DFT results

| Compound | System | Method | Remark | Dopant or impurity segregation energy, bulk Cu substitutional site as zero (negative if trapped) [eV] |
|---|---|---|---|---|
| P at the Σ27 (115) symmetric tilt grain boundary (tilt axis [1-10]) in fcc Cu | substituting for Cu 1.0 Å from the boundary plane, one solute atom per 1.00 nm² | DFT-r2SCAN | this method missed its lab check | -0.24 |